the reaction WI3* → WI2* + I* on W(110) / optB88-vdW//rev-vdW-DF2 (remark: the same calculation in rev-vdW-DF2 missed its lab check; a bond is so stretched that an adsorbate may be little more than its pieces) / forward activation barrier from the adsorbed reactant 0.23 eV
InGaZnO4 (amorphous, quench rate = 270 K/ps), O atom (bonded to 1 In, 2 Ga and 1 Zn; 3.96 Å from the defect) at interstitial H (charge +1; as a hydroxyl; nearest metals Ga at 2.4 Å, In at 2.6 Å, In at 2.8 Å, Zn at 2.9 Å and Ga at 3.1 Å) / r2SCAN (remark: such values missed their lab check; a learned potential made the glass) / ¹⁷O quadrupole coupling C_Q (eQV_zz/h) -3.00 MHz / asymmetry parameter of the nuclear quadrupole interaction 0.58
amorphous In-Ga-Zn-O (In:Ga:Zn = 5:1:6), In atom (neighbours O at 2.04, 2.05, 2.06 and 2.07 Å; nearest metal Zn at 3.10 Å; 4.34 Å from the defect) at an O vacancy holding one H (charge 0; as H on metal; the missing O was bonded to 1 In and 3 Zn; nearest metals Zn at 1.9 Å, Zn at 2.0 Å, In at 2.2 Å, Zn at 2.2 Å and Zn at 3.1 Å) / HSE06 on r2SCAN geometries (remark: a learned potential made the glass; it may ionize in a larger cell; this form is never the stable one in HSE06) / s-orbital spin population in the atom's PAW sphere 0.009 electrons / p component of the local spin magnetization in the PAW sphere 0.003 electrons / n_d↑ − n_d↓ in the atom's PAW sphere 0.000 electrons
N-decorated O vacancy near the interface of amorphous HfO2 on amorphous InGa3Zn2O8, 0.1 Å into the amorphous HfO2 from interface 2 / TASK (remark: one site in one model; a metastable level in HSE06; the glass itself may hold the carrier; includes a wider rearrangement of the stack; its depth differs with its charge; the same calculation in HSE06 missed its lab check) / (+4/+3) charge transition level above the VBM of amorphous InGa3Zn2O8 0.81 eV
Hf2 Si1 (space group No. 140), Si vacancy / RPBE + transition-state theory with r2SCAN vibrations (remark: the same calculation in r2SCAN missed its lab check on diffusion in compounds) / base-10 logarithm of the c-axis defect diffusivity in cm²/s at 300 °C -15.0
atomic F coadsorbed with 23.6 preadsorbed B atoms per nm² on Ru(0001), 1.02 nm² cell / rev-vdW-DF2 (remark: the surface itself rearranges; the layer rearranges into a lower form than its reference; the search may have missed a lower arrangement of the layer) / shortest F–B bond length between adsorbate and surface 1.35 Å
clean Ir(111), full inhibitor layer of aniline (bound by aniline → aniline*), 1.59 nm² cell, 1.3 molecules per nm² / r2SCAN+rVV10 (remark: one more molecule would fit) / maximum pinhole diameter after loss of the most weakly bound molecule 8.2 Å / fractional coverage based on van der Waals radii 0.50 / maximum pinhole diameter 5.9 Å / mean molecular height above the surface, measured to the topmost atom 2.8 Å
SiCl4 on fluorinated r-SnO2(110) with terminal and bridging F densities of 4.7 and 4.7 nm⁻², coverage 0.78 per nm², intact / RPA+rSE@PBEsol//r2SCAN+rVV10 (remark: not checked against measurements; depends on the slab's thickness; at best metastable, as a reacted form is lower in r2SCAN+rVV10) / E_ads (negative for stable adsorption) -0.42 eV
Mo(110) with 3.6×10¹⁴ cm⁻² F adsorbed on the terrace, etch step *MoO + *F → MoOF(g) (the Mo is an adatom, and takes F from the terrace), 1.12 nm² cell / r2SCAN+rVV10 / TS Bader partial charge on the reacting F atom -0.77 e
cubic Y2O3 (space group No. 206), interstitial Ti atom, in the growth that favours it most, with chemical potentials relative to the elements of 0 eV for Ti / r2SCAN with HSE06 band edges (remark: a lower state may be missing; not checked against measurements) / formation energy (charge +2, Fermi level at VBM) -5.19 eV / formation energy (charge +1, Fermi level at VBM) -1.20 eV
amorphous In-Ga-Zn oxide (In:Ga:Zn = 10:1:1), O atom (neighbours Ga at 1.83 Å (which has 4 O), In at 2.11 Å (5 O), In at 2.14 Å (6 O)), defect-free, quenched sample 4, 1 eV broadening, energy scale calibrated to ZnO's measured peak / LAK with a full core hole on r2SCAN geometries (remark: such values missed their lab check; a learned potential made the glass) / leading-edge position of the O K-edge XAS at σ_abs = 0.25 Mb 531.78 eV / E_centroid (O K-edge XAS, 528–548 eV) 538.30 eV / oxygen K-edge absorption peak energy (1st of 3 peaks) 533.8 eV / O K-edge NEXAFS peak energy (2nd peak out of 3) 536.9 eV / energy of the 3rd of 3 peaks in the O K-edge XAS spectrum 539.8 eV
individual ruthenium adatom on a two-monolayer pseudomorphic nickel film on Cu(111) / RPBE (remark: not checked against measurements; the added element's arrangement is assumed) / lowest hopping diffusion barrier 0.100 eV